Q: What does optB88-vdW give for Ge5S3Te2 in C2/m?
A: The E<sub>f</sub> is -0.27 eV/atom.